Crystal & Case & Theory & Remark & Reverse barrier from the adsorbed products [eV] \\
\hline
Ge(100)-(2×1):H with one H per dimer atom & etch step (*Ge)GeI3 → *GeI + GeI2(g) (GeI2 leaving; once the site has reacted with 2 HI), 1.28 nm² slab model & RPBE//r2SCAN+rVV10 & r2SCAN+rVV10 missed its lab check on barriers; may include the relief of strain in an etched pit & 0.57 \\